1. reaction CpH* → (Cp)* + H* on Al-terminated γ-TiAl(110): r²SCAN+rVV10//rev-vdW-DF2 (remark: not checked against measurements; the slab's lower magnetic state isn't used) reaction energy (each species adsorbed separately) -0.64 eV